First-principles data

1. L11 NiCu (R-3m): DFT-PBE formation energy 0.01 eV atom⁻¹
2. Cd2ZnSeTe2 (Imm2): PET-OMat-S (machine-learned potential) formation energy -0.50 eV atom⁻¹
3. LaBa2NbO6 (P4/mmm): DFT-PBE formation energy -2.83 eV atom⁻¹
4. FePd (Pm-3m): DFT-PBEsol (remark: not the ground state) formation energy 0.12 eV atom⁻¹
5. LiLaW2Se8 (I-4): PET-OMat-S (machine-learned potential) formation energy -0.60 eV atom⁻¹
6. CaTiO2Se (P4/mmm): DFT (LDA) formation energy -2.53 eV atom⁻¹
7. TiVC2 (P4/mmm): DFT-PBEsol formation energy -0.72 eV atom⁻¹
8. Mg2In2O5 (C2/m): DFT (r2SCAN) (remark: doubtful: it includes the strain energy of another functional's geometry) formation energy -2.28 eV atom⁻¹